crystal; method; remark; Ta-C separation at the saddle point for the dissociating bond [angstrom]; TS imaginary mode frequency with a frozen slab (absolute value) [cm^-1]; net Bader charge on the adsorbate in the activated complex [e]; ZPE difference between transition state and initial state [eV]
Ta(CH3CH(CH2)CH3)F4(ad) → TaF4(ad) + CH3CH(CH2)CH3(ad) on Al3Ta(110) (Al-terminated); rev-vdW-DF2; the barrier may be too low, as DFT didn't follow the whole path; 3.17; 38; -2.03; -0.02